Simulation summary

CaHgCl$_{4}$ (P$\bar{4}$m2) / PBE+D3(BJ) / electron effective mass 0.37 electron masses